| Crystal | Space group | Case | Functional | Calculated band gap [eV] | experiment |
|---|---|---|---|---|---|
| HfZr3O | Pm-3m, No. 221 | - | HISS | 0.00 | - |
| BeZn3Se4 | P-4m2, No. 115 | - | r²SCAN | 2.35 | - |
| ZrS2 | R-3m, No. 166 | under biaxial strain of +3% in the (0001) plane, other dimensions fixed | GW (G0W0@r²SCAN) | 1.97 | unstrained ZrS2 (C6, P-3m1): band gap 1.68 eV (indirect) |
| CsBi2F7 | Cmmm, No. 65 | [001] axis strained uniaxially by +1.5% | DD-RSH-CAM | 7.10 | - |